At the PBEsol level, a neutral Sr-on-Nb antisite in Sr2FeNbO6 (No. 14) (periodic cell with 40 atoms) (remark: not the ground state) shows a net spin moment of the cell of 14.93 μB.